Calculated properties

compound  theory  interfacial work of separation [J/m²]  minimum interfacial distance [Å]  interfacial dipole energy [eV]
Pm-3m SrTiO3(100)/Fm-3m LaN(100)  r²SCAN+rVV10  3.33  2.04  2.25